With PBEsol, we obtain for AgLiIn2Te4 (P1, triclinic) an energy relative to the I-4 ordering of 32.48 meV per atom.
With MACE-MPA-0 (machine-learned potential), we obtain for Ag2CuNTe4 (I-42m, tetragonal) an energy relative to the I-4 ordering of 5.874 meV per atom.
Calculations on LiAgScAlSe4 (Ama2, orthorhombic) with r2SCAN yield an energy relative to the I-4 ordering of 75.04 meV per atom.
Calculations on ZnGa2Po4 (Fmm2, orthorhombic) with HSE06 (remark: doubtful: it includes the strain energy of another functional's geometry) yield an energy relative to the I-4 ordering of 4.828 meV per atom.
Calculations on MgCdGe2As4 (C2) (C2 order) with r²SCAN+D3(BJ) (remark: doubtful: it includes the strain energy of another functional's geometry) yield an energy relative to the I-4 ordering of 1.021 meV per atom.
Calculations on CaMgPb2P4 (I-42m, tetragonal) with r2SCAN yield an energy relative to the I-4 ordering of 24.69 meV per atom.
With r2SCAN, we obtain for Hg2MgZnSe4 (Aem2, orthorhombic) an energy relative to the I-4 ordering of -0.721 meV per atom.
With AM05, we obtain for Na2AgBiS4 (P2, monoclinic) (remark: doubtful: it includes the strain energy of another functional's geometry) an energy relative to the I-4 ordering of -102.5 meV per atom.
Calculations on AgCuZnSnSe4 (P1) with HSE06 yield an energy relative to the I-4 ordering of -4.882 meV per atom.
With LDA, we obtain for BeHgPbSe4 (Aem2, orthorhombic) (remark: doubtful: it includes the strain energy of another functional's geometry) an energy relative to the I-4 ordering of 29.11 meV per atom.
With mBEEF, we obtain for Ag2InAsS4 (Fmm2, orthorhombic) (remark: doubtful: it includes the strain energy of another functional's geometry) an energy relative to the I-4 ordering of -2.583 meV per atom.
Calculations on Cu2InBSe4 (Aem2) with revTPSS (remark: doubtful: it includes the strain energy of another functional's geometry) yield an energy relative to the I-4 ordering of 28.69 meV per atom.
Calculations on Zn2SnGeP4 (P1, triclinic) with r2SCAN yield an energy relative to the I-4 ordering of 1.347 meV per atom.
With LDA, we obtain for SnGeSi6 (P1) (remark: doubtful: it includes the strain energy of another functional's geometry) an energy relative to the I-4 ordering of -1.554 meV per atom.
Calculations on MgHgSi2As4 (Ama2) with N12-SX (remark: doubtful: it includes the strain energy of another functional's geometry) yield an energy relative to the I-4 ordering of 99.89 meV per atom.
Calculations on AgAuGa2Se4 (Aem2, orthorhombic) with PBEsol yield an energy relative to the I-4 ordering of 36.24 meV per atom.
With r2SCAN, we obtain for NaAgTa2N4 (C2, monoclinic) (C2 configuration) an energy relative to the I-4 ordering of 1.797 meV per atom.
With mBEEF, we obtain for CuHg2GaSe4 (Aem2, orthorhombic) (remark: doubtful: it includes the strain energy of another functional's geometry) an energy relative to the I-4 ordering of 5.997 meV per atom.
With SCAN+rVV10, we obtain for Cu2ZnGeTe4 (Fmm2) (remark: doubtful: it includes the strain energy of another functional's geometry) an energy relative to the I-4 ordering of 2.346 meV per atom.
With PBEsol+D3, we obtain for MgAg2GeSe4 (P1, triclinic) (remark: doubtful: it includes the strain energy of another functional's geometry) an energy relative to the I-4 ordering of 13.67 meV per atom.
Calculations on CdSnZn2Te4 (Ama2) with MN15 (remark: doubtful: it includes the strain energy of another functional's geometry) yield an energy relative to the I-4 ordering of -0.554 meV per atom.
With LDA+U, we obtain for CdHgZn2S4 (Ama2, orthorhombic) (remark: doubtful: it includes the strain energy of another functional's geometry) an energy relative to the I-4 ordering of 12.89 meV per atom.
With r2SCAN, we obtain for Ag2CuAsS4 (Fmm2) an energy relative to the I-4 ordering of 31.43 meV per atom.
With LDA, we obtain for Cu2SnSiP4 (Aem2) (remark: doubtful: it includes the strain energy of another functional's geometry) an energy relative to the I-4 ordering of 20.12 meV per atom.